Task: estimate the PBE result for LaLuO₆Y₂ (space group P3m1, no. 156) (remark: doubtful: the cell and its end members may not have kept one structure).
Answer: LaYO₃–LuYO₃ mixing energy (P3m1 endmembers as reference) 21.63 meV/atom